First-principles data

When the Zn<sub>Si</sub>–Ga<sub>Si</sub> complex in diamond cubic elemental silicon (Fd-3m) (lowest-energy configuration for each charge state) is calculated with HSE06, the CTL (0/-1) referenced to the valence band edge, cell volume changed hydrostatically by -1.5% is 0.227 eV, the CTL (0/-1) referenced to the valence band edge, cell volume changed hydrostatically by +1.5% is 0.238 eV, the E<sub>v</sub>-referenced 0/-1 charge-state transition energy at -2% biaxial strain in the (001) plane, most favourable orientation is 0.206 eV, the E<sub>v</sub>-referenced 0/-1 charge-state transition energy at +2% biaxial strain in the (001) plane, most favourable orientation is 0.122 eV, the CTL (0/-1) from the valence band edge at -1% strain, [110] uniaxial loading, most favourable orientation is 0.156 eV and the CTL (0/-1) from the valence band edge at +1% strain, [110] uniaxial loading, most favourable orientation is 0.224 eV.